Computed values

Sr3GeO5 (P-43m) was studied in DFT (PBEsol), where its theoretical smallest direct gap equals 2.314 eV. Within DD-r2SCANH, ordered In0.4Al0.6As0.8Sb0.2 (Imm2) is found to have a theoretical smallest direct gap of 1.501 eV. Mg2SO4 (P2/c) was studied in rev-vdW-DF2, where its theoretical smallest direct gap equals 1.426 eV. Within HSE06 hybrid DFT, Al6Si5 (R-3c) is found to have a theoretical smallest direct gap of 1.408 eV and a hole mass (harmonic mean over directions) of 0.350 m_e. Sr2CaBi2 (Cmc21) (+2% biaxial strain in the (001) plane) was studied in HSE06 hybrid DFT, where its theoretical smallest direct gap equals 0.432 eV. Within HSE06+D3, AuSbS2 (Pnma) is found to have a theoretical smallest direct gap of 1.418 eV and a median energy of the optical transitions of 4.295 eV. Pb5Sn2S7 (Immm) was studied in HSE06 hybrid DFT, where its theoretical smallest direct gap equals 0.395 eV. Pb3Si3N8 (P-6) (-1.6% biaxial strain in the (0001) plane) was studied in PBEsol0, where its theoretical smallest direct gap equals 2.114 eV. Within HSE06 hybrid DFT, PbMoO4 (I41/a) (at 16 GPa) is found to have a theoretical smallest direct gap of 3.098 eV and a hole mass (harmonic mean over directions) of 0.952 m_e. Within HSE06 hybrid DFT, Au3Sc3S3Te2Se (Cm) is found to have a theoretical smallest direct gap of 1.025 eV and a hole mass (harmonic mean over directions) of 0.543 m_e. TlAu2BiCl6 (R-3) was studied in HSE06 hybrid DFT (remark: doubtful: it relaxed to a cell whose proportions differ from the given one's by over 8%), where its theoretical smallest direct gap equals 3.526 eV. MgIn2SiN4 (I-42m) was studied in r2SCAN meta-GGA, where its theoretical smallest direct gap equals 1.869 eV. Within r2SCAN+D3(BJ), Mo3S2Se4 (Cm) (+1.5% biaxial strain in the (001) plane) is found to have a theoretical smallest direct gap of 1.479 eV. Within HSE03, face-centered cubic Ar is found to have a theoretical smallest direct gap of 9.883 eV and a hole mass (harmonic mean over directions) of 3.654 m_e. When Ar (Fm-3m) is measured, the band gap is 14.2 eV (fcc). LiCaBN2 (I-4m2) was studied in DFT-LDA, where its theoretical smallest direct gap equals 2.728 eV. Within HSE06 hybrid DFT, K2ScInO4 (P-6m2) is found to have a theoretical smallest direct gap of 4.009 eV and a hole mass (harmonic mean over directions) of 1.227 m_e. Within HSE06 hybrid DFT, ordered InAl0.5Ga0.5Se3 (P1) (+2.25% uniaxial strain along [001], other dimensions held) is found to have a theoretical smallest direct gap of 1.993 eV. Within HSE06 hybrid DFT, Cs2AuIrCl6 (Fm-3m) is found to have a theoretical smallest direct gap of 1.435 eV. C15H26O3S (P1) (at 1.5 GPa) was studied in GW (G0W0@HSE06), where its theoretical smallest direct gap equals 7.480 eV. Within rVV10, ordered NbReS3.5Te0.5 (Pm) is found to have a theoretical smallest direct gap of 1.020 eV. Zn2SnSiP4 (I-4) was studied in HSE06 hybrid DFT, where its theoretical smallest direct gap equals 2.203 eV and its hole mass (harmonic mean over directions) equals 0.264 m_e. Within evGW0@r2SCAN, La2GeBr2 (P-3m1) is found to have a theoretical smallest direct gap of 0.889 eV. Within HSE06 hybrid DFT, Ga4SbAs3 (Cm) (-1.5% uniaxial strain along [001]) is found to have a theoretical smallest direct gap of 0.552 eV, an energy relative to the unstrained cell of 1.942 meV/atom and a uniaxial stress, positive in tension of -1.706 GPa. When GaAs0.75Sb0.25 (alloy, F-43m) is measured, the band gap is 1.08 eV (film, 300 K, photoemission). Within HSE06 hybrid DFT, ordered AlP0.4As0.2Sb0.4 (Imm2) (at 6 GPa) is found to have a theoretical smallest direct gap of 1.468 eV. CsBiSSe (R3m) (+1.6% biaxial strain in the (0001) plane) was studied in DD-r2SCANH, where its theoretical smallest direct gap equals 2.401 eV. Within HSE06+D3, C2H6Zn (P21/c) is found to have a theoretical smallest direct gap of 5.671 eV. GaAlS3 (Cmc21) (-1.5% biaxial strain in the (010) plane) was studied in PBE0, where its theoretical smallest direct gap equals 4.569 eV. YScO4 (Cm) was studied in DD-r2SCANH, where its theoretical smallest direct gap equals 6.357 eV. Within HSE06+D3, C6H14N2 (P21/c) (+2.25% biaxial strain in the (001) plane, other dimensions held) is found to have a theoretical smallest direct gap of 5.816 eV and a hole mass (harmonic mean over directions) of 2.292 m_e. Within HSE12s, ordered Mg0.75Hg0.25S0.75Se0.25 (Amm2) (on the lattice of Cd3HgS3Se) is found to have a theoretical smallest direct gap of 2.407 eV and a hole mass (harmonic mean over directions) of 0.542 m_e. Sr4N2FCl (R-3m) was studied in HSE06 hybrid DFT, where its theoretical smallest direct gap equals 2.882 eV. AgCuHgGeS4 (I-4) was studied in HSE06 hybrid DFT, where its theoretical smallest direct gap equals 1.158 eV.